First-principles data

r2SCAN shifted to the HSE06 gap run on CaYAgS₃ [C2/m] finished: refractive index in the long-wavelength limit = 2.46, ε∞ = 6.04, real part of the complex refractive index at 589 nm = 2.63, long-wavelength refractive-index anisotropy = 0.040, birefringence Δn at 589 nm = 0.058, photon energy hν at the 1 per micron onset of direct absorption = 2.55 eV
r2SCAN run on Zr₄InBi₂ [I-42d] finished: mean net atomic charge of Zr from Bader analysis = 1.08 e, mean net atomic charge of In from Bader analysis = -1.41 e, mean net atomic charge of Bi from Bader analysis = -1.45 e
r2SCAN run on Ba₆Au₂P [Pnnm] finished: mean Bader basin volume V_Bader of Ba = 46.7 Å3, mean Bader basin volume V_Bader of Au = 57.8 Å3, mean Bader basin volume V_Bader of P = 45.2 Å3
r2SCAN+rVV10 run on C₃₄H₃₂N₂O₄ [P-1] finished: E_f = -0.17 eV atom⁻¹
r2SCAN run on cubanite (CuFe₂S₃) finished: G = 25.4 GPa, Young's modulus = 67.9 GPa, Poisson's coefficient ν = 0.34, mass density = 4.09 g/cm^3, hydrostatic bulk modulus = 70.1 GPa, universal anisotropy index (5G_V/GR + KV/KR − 6) = 0.18 [lab value: density 4.026 g/cm³ (cubanite, 298 K, X-ray density), bulk modulus 55.3 GPa (cubanite, single crystal, isothermal, pressure derivative assumed 4, static compression)]
r2SCAN run on RbK₂RuO₄ [I-4] finished: density-of-states mass of conduction electrons = 16 m_0, effective DOS Nc (T = 300 K) = 1.5e+21 cm^-3, energy of the next same-spin conduction band above the lowest conduction band = 0.00 eV, hole effective mass = 18 m_0, hole density-of-states effective mass = 12 m_0, valence band effective density of states Nv at room temperature = 1e+21 cm^-3
r2SCAN run on TaRhPd [I4mm] finished: reflectance at 450 nm = 55 %, reflectance at 550 nm = 46 %, reflectance at 633 nm = 43 %, reflectance at 650 nm = 43 %
r2SCAN run on Ba₂Rh₃PtSb₄ [P-4m2] finished: optical absorption per unit volume of a small spherical particle in water between 400 and 700 nm = 27 μm²/μm³, optical absorption per unit volume of a small spherical particle in water between 700 and 1350 nm = 8.5 μm²/μm³